First-principles data

the OH/GaAs(110) adsorption system with a bare substrate (associative (non-dissociative) adsorption at 0.74 nm⁻²) was studied in r2SCAN+rVV10, where its shortest adsorbate–surface O–Ga distance equals 1.80 angstrom and its maximum change in O–H bond length upon adsorption equals -0.009 angstrom.